{"formula": "4H-SiC", "case": "nitrogen atom occupying a carbon lattice site adjacent to an oxygen atom occupying a carbon lattice site, 4H polytype, charge 0, spin 1/2, on the hexagonal site of C and the quasi-cubic site of C, about Cs symmetry, nucleus: C with 4 Si at 1.89 to 1.91 Å, 3.4 Å from the atom with the most spin", "xc": "hybrid DFT (HSE06)", "remark": "this charge is never the stable one", "principal ¹³C hyperfine value (smallest in size) [MHz]": 11.9, "principal ¹³C hyperfine value (middle in size) [MHz]": 11.9, "principal ¹³C hyperfine value (largest in size) [MHz]": 13.0, "core-polarization part of the isotropic ¹³C hyperfine coupling [MHz]": 0.33}